We ran HSE06 ΔSCF on r2SCAN geometries on a metal with a share of the trapped electrons at an O vacancy holding one H (charge -1; with two electrons trapped on metals) in melt-quenched amorphous InGaZnO4 (quench rate 3 K/ps) (remark: not checked against measurements; a learned potential made the glass; without the cell's charged background, about 0.2 eV higher per unit of positive charge; some sites may ionize in a larger cell; some sites include a lasting rearrangement of the glass; most sites are probably less stable than at charge +1) and found that its Ga 2p BE shift vs. the defect-free film's Ga mean (average of 24 Ga sites) is -0.53 eV, its Ga 2p binding energy minus its mean value in the defect-free film (minimum over 24 Ga sites) is -1.01 eV, its Ga 2p core-level binding energy shift relative to the Ga average in the defect-free film (maximum over 24 sites where the atom is Ga) is -0.15 eV, its In 3d BE shift vs. the defect-free film's In mean (average of 23 In sites) is -0.35 eV, its In 3d binding energy minus its mean value in the defect-free film (minimum over 23 In sites) is -0.67 eV and its In 3d core-level binding energy shift relative to the In average in the defect-free film (maximum over 23 sites where the atom is In) is 0.11 eV.

When a Ga atom (bonded to 4 O at 1.81 to 1.95 Å; 2.4 Å from the defect's centre; 4.0 Å into the β-Ga2O3 from the interface) at interstitial H (charge +1; 4.0 Å into the β-Ga2O3 from the interface) in a stack of amorphous Al2O3 layer on beta-Ga2O3(-201) is calculated with HSE06 ΔSCF (remark: atoms' shifts narrowly missed their lab check; one small model of the interface; the glass has partly ordered), the Ga 2p chemical shift relative to the same atom in the absence of the defect is 0.74 eV.

When a Ga atom (with a share of the trapped electrons; neighbours O at 1.87, 1.89 and 1.94 Å; nearest metal Ga at 2.67 Å; 1.43 Å from the defect) at an O vacancy (charge 0; the missing O was bonded to 2 Ga and 1 Zn; nearest metals Ga at 1.4 Å, Ga at 1.7 Å, Zn at 2.1 Å, Ga at 3.5 Å and Ga at 3.8 Å) in amorphous Ga-Zn-O with Ga:Zn = 2:1 is calculated with HSE06 ΔSCF on r2SCAN geometries (remark: not checked against measurements; a learned potential made the glass), the Ga 2p core-level binding energy shift relative to the Ga average in the defect-free film is -0.35 eV.

We ran LAK ΔSCF on r2SCAN geometries on a Ga atom (with a share of the trapped electrons; neighbours O at 1.91, 2.01, 2.01, 2.09 and 2.13 Å; nearest metal Ga at 2.73 Å; 1.72 Å from the defect) at an O vacancy (charge 0; the missing O was bonded to 4 Ga; nearest metals Ga at 1.2 Å, Ga at 1.7 Å, Ga at 2.2 Å, Ga at 2.5 Å and Ga at 3.5 Å) in amorphous form of Ga2O3 (remark: not checked against measurements; a learned potential made the glass) and found that its Ga 2p core-level binding energy shift relative to the Ga average in the defect-free film is -0.53 eV.